First-principles data

Calculations on intermetallic CoPt (space group Pm-3m) (under 4 GPa pressure) with DFT (LDA) (remark: doubtful: it includes the strain energy of another functional's geometry) yield an enthalpy relative to the P-6m2 structure of 141.8 meV/atom.

With DFT-PBE, we obtain for LiInO2 (space group Pna21) (at 4 GPa) an enthalpy relative to the P-6m2 structure of -17.77 meV/atom.

With rSCAN, we obtain for intermetallic TiNi (space group P4/nmm) (under 7.5 GPa pressure) (remark: doubtful: it includes the strain energy of another functional's geometry) an enthalpy relative to the P-6m2 structure of -252.1 meV/atom.